{"formula": "sigma-phase Ta2Al", "case": "+1% uniaxial strain along [100], other dimensions held", "xc": "EAM (force field)", "strain energy [meV atom⁻¹]": 1.261, "σ (uniaxial, tension positive) [GPa]": 2.207}
{"formula": "PdCo2Sn4", "sg": "No. 12", "case": "-0.8% biaxial strain in the (100) plane", "xc": "MACE-MPA-0 (machine-learned potential)", "strain energy [meV atom⁻¹]": 1.384, "average in-plane stress (σ_xx + σ_yy)/2 (tensile > 0) [GPa]": -1.481}
{"formula": "PbGe9", "sg": "No. 119", "case": "+1% biaxial strain in the (100) plane, other dimensions held", "xc": "MACE-MPA-0 (machine-learned potential)", "strain energy [meV atom⁻¹]": 2.170, "average in-plane stress (σ_xx + σ_yy)/2 (tensile > 0) [GPa]": 1.351}
{"formula": "CdTl4P4Se", "sg": "No. 160", "case": "+3.6% uniaxial strain along [1-100]", "xc": "DFT (PBEsol)", "strain energy [meV atom⁻¹]": 6.832, "σ (uniaxial, tension positive) [GPa]": 2.264}
{"formula": "CuAu-ordered In0.5Ga0.5P", "case": "-2.4% biaxial strain in the (001) plane", "xc": "CHGNet 0.3.0 (machine-learned potential)", "strain energy [meV atom⁻¹]": 3.425, "average in-plane stress (σ_xx + σ_yy)/2 (tensile > 0) [GPa]": -1.069}
{"formula": "ordered In0.5Al0.5As", "sg": "No. 156", "case": "-3% biaxial strain in the (11-20) plane", "xc": "DFT (LDA)", "strain energy [meV atom⁻¹]": 18.15, "average in-plane stress (σ_xx + σ_yy)/2 (tensile > 0) [GPa]": -3.755}
{"formula": "baddeleyite-type TaNO", "case": "+1.5% shear strain between [001] and [010]", "xc": "r2SCAN+rVV10", "strain energy [meV atom⁻¹]": 0.880, "shear stress σ_s [GPa]": 1.772}
{"formula": "Zr4Ti2BSb2", "sg": "No. 38", "case": "+2% biaxial strain in the (100) plane", "xc": "SevenNet-l3i5 (machine-learned potential)", "strain energy [meV atom⁻¹]": 5.363, "average in-plane stress (σ_xx + σ_yy)/2 (tensile > 0) [GPa]": 2.257}
{"formula": "Zr2CoNi", "sg": "No. 38", "case": "-2% uniaxial strain along [001]", "xc": "EAM (force field)", "remark": "doubtful: it relaxed to a cell whose proportions differ from the given one's by over 8%", "strain energy [meV atom⁻¹]": 3.565, "σ (uniaxial, tension positive) [GPa]": -3.647}
{"formula": "Sc6Ru4CuAu", "sg": "No. 139", "case": "+1.5% shear strain between [100] and [001]", "xc": "MACE-MPA-0 (machine-learned potential)", "strain energy [meV atom⁻¹]": 0.550, "shear stress σ_s [GPa]": 0.683}
{"formula": "LuAgO2", "sg": "No. 194", "case": "+1.12% shear strain between [0001] and [1-100]", "xc": "DFT (PBEsol)", "strain energy [meV atom⁻¹]": 0.060, "shear stress σ_s [GPa]": 0.113}
{"formula": "delta′-Ti2N", "case": "+1.5% biaxial strain in the (110) plane", "xc": "GFN1-xTB (tight binding)", "strain energy [meV atom⁻¹]": 4.846, "average in-plane stress (σ_xx + σ_yy)/2 (tensile > 0) [GPa]": 3.877}